{"compound": "K interstitial in a-Ru₃₇Ta₃₇N₂₆", "system": "relaxed from the largest voids, mean over sites", "method": "RPBE on r²SCAN geometries", "remark": "the same calculation in r2SCAN missed its lab check; a learned potential made the glass; other atoms move most in some hops; single hops understate the barrier to diffusion", "barrier of the easiest single hop [eV]": 2.17, "solution energy at the easiest hop's saddle (against bulk K) [eV]": 5.11}
{"compound": "an extra Y atom in amorphous Ru80P20", "system": "relaxed from the largest voids, mean over sites", "method": "PBEsol on r²SCAN geometries", "remark": "the same calculation in r2SCAN missed its lab check; a learned potential made the glass; some hops end in hardly any well; single hops understate the barrier to diffusion", "barrier of the easiest single hop [eV]": 2.00}
{"compound": "W interstitial in a-W₃₆Si₁₄N₅₀", "system": "relaxed from the largest voids, mean over sites", "method": "r²SCAN", "remark": "this method missed its lab check; a learned potential made the glass; other atoms move most in some hops; single hops understate the barrier to diffusion", "barrier of the easiest single hop [eV]": 1.89}
{"compound": "Bi interstitial in a-W₆₄B₂₀N₁₆", "system": "relaxed from the largest voids, mean over sites", "method": "r²SCAN", "remark": "this method missed its lab check; a learned potential made the glass; single hops understate the barrier to diffusion", "barrier of the easiest single hop [eV]": 3.95, "solution energy at the easiest hop's saddle (against bulk Bi) [eV]": 6.98}
{"compound": "Sb interstitial in a-Ta₅₀N₃₂O₁₈", "system": "relaxed from the largest voids, mean over sites", "method": "PBEsol on r²SCAN geometries", "remark": "the same calculation in r2SCAN missed its lab check; a learned potential made the glass; the glass settled further at some sites; single hops understate the barrier to diffusion", "barrier of the easiest single hop [eV]": 2.16, "solution energy at the easiest hop's saddle (against bulk Sb) [eV]": 3.02}
{"compound": "Ge interstitial in a-Ni₆₀Nb₄₀", "system": "relaxed from the largest voids, mean over sites", "method": "r²SCAN", "remark": "this method missed its lab check; a learned potential made the glass; single hops understate the barrier to diffusion", "barrier of the easiest single hop [eV]": 1.29}
{"compound": "Be interstitial in a-Ni₅₀Zr₅₀", "system": "relaxed from the largest voids, mean over sites", "method": "r²SCAN", "remark": "this method missed its lab check; a learned potential made the glass; other atoms move most in some hops; single hops understate the barrier to diffusion", "barrier of the easiest single hop [eV]": 0.63}
{"compound": "an extra Ti atom in amorphous Ni60Nb40", "system": "relaxed from the largest voids, mean over sites", "method": "r²SCAN", "remark": "this method missed its lab check; a learned potential made the glass; single hops understate the barrier to diffusion", "barrier of the easiest single hop [eV]": 1.32}
{"compound": "Zr interstitial in a-W₃₉Si₂₃N₃₈", "system": "relaxed from the largest voids, mean over sites", "method": "PBEsol on r²SCAN geometries", "remark": "the same calculation in r2SCAN missed its lab check; a learned potential made the glass; the glass settled further at some sites; single hops understate the barrier to diffusion", "barrier of the easiest single hop [eV]": 2.07, "solution energy at the easiest hop's saddle (against bulk Zr) [eV]": -0.17}
{"compound": "In interstitial in a-Ru₈₀P₂₀", "system": "relaxed from the largest voids, mean over sites", "method": "RPBE on r²SCAN geometries", "remark": "the same calculation in r2SCAN missed its lab check; a learned potential made the glass; other atoms move most in some hops; single hops understate the barrier to diffusion", "barrier of the easiest single hop [eV]": 1.36}